DFT results

At the r2SCAN meta-GGA level, diffusion of the Si self-interstitial along the coincidence interface of Si-terminated NiSi2(111) with N-terminated TiN(111) (matched at 7:12 surface cells, rotated by 10.9°, TiN strained by -2.8% and -2.8%) (remark: this method missed its lab check; an idealized interface; the defect's lowest form includes an antisite, and might come apart) shows a point-defect segregation energy from bulk NiSi2 (negative if exothermic) of -4.10 eV.
According to DFT (PBEsol), diffusion of the pair of substitutional S and a vacancy on Si sites along the Σ11 (113)[1-10] symmetric tilt grain boundary in fluorite NiSi2 (remark: not checked against measurements) has a point-defect segregation energy from bulk NiSi2 (negative if exothermic) of -1.21 eV.
According to DFT (PBEsol), diffusion of the interstitial O along the coincidence interface of Si-terminated NiSi2(111) with Ta-terminated WC-type TaN(0001) (matched at 7:12 surface cells, rotated by 10.9°, TaN strained by -1% and -1%) (remark: the same calculation in r2SCAN missed its lab check; an idealized interface) has a point-defect segregation energy from bulk NiSi2 (negative if exothermic) of -2.02 eV.